Calculated properties

1. Ga₂InScO₆ (#146), -2% [11̄00] uniaxial strain: DFT (PBEsol) strain energy per atom 3.191 meV per atom, longitudinal stress in uniaxial tension (+) or compression (−) -4.565 GPa
2. germanium nitride (#159), +2% equibiaxial strain in (101̄0): PET-OMAD-S (machine-learned potential) strain energy per atom 9.841 meV per atom, direction-averaged in-plane stress σip (positive for tension) 6.296 GPa